| compound | space group | system | functional | remark | result |
|---|---|---|---|---|---|
| bare Ni(111) | - | ordered monolayer of the carboxylic acid C7H5F9O2 (R-COOH → RCOO* + ½ H2, R = 1H,1H,2H,2H-perfluorohexyl), 2.4 molecules per nm², 1 per cell | r2SCAN+rVV10 on rev-vdW-DF2 geometries | not checked against measurements; uncertain by about 0.2 μB | change in the ferromagnetic slab's spin magnetic moment on monolayer formation -0.2 μB per molecule |
| OsAl | Pm-3m | He trapped at a vacancy of Os, He next to 8 Al and 6 Os | DFT-r2SCAN | not checked against measurements | vacancy trapping energy of interstitial helium neglecting zero-point energy (positive when trapping is favorable) 3.41 eV; E_b of interstitial He to the vacancy (with ZPE, E_b > 0 for attraction) 3.41 eV |
| intermediate of the gas-phase oxidative addition Ru(acac)2(CO) + N2H4 → Ru(acac)2(NH2)2(CO) | - | singlet, with both the old and the new bonds; acac: acetylacetonate | ωB97X-D3(BJ) | - | length of the N-N bond cleaved in the reaction 1.43 Å; Mayer bond order of the N-N bond cleaved in the reaction 1.04; ruthenium–nitrogen distance of the shorter bond formed during the reaction 2.09 Å; Mayer bond order of the shorter Ru-N bond formed in the reaction 0.50; bond distance d_Ru–N of the longer bond created by the reaction 2.10 Å; Mayer BO of the longer Ru-N bond created by the reaction 0.52 |
| Zr-doped 2H-MoS2 (P63/mmc) with 2% of Mo sites substituted (3.7×10²⁰ cm⁻³) | - | bulk layered host at its undoped r2SCAN+rVV10 lattice constants, regularly spaced neutral dopants, without spin-orbit effects | TASK on r2SCAN+rVV10 geometries | not checked against measurements; the band edge that is followed isn't the host's outermost in this method; its carriers just fill a band of the ordered array, and might be free in a random alloy | calculated E_g(doped) − E_g(undoped), taken between host-like band edges -0.077 eV |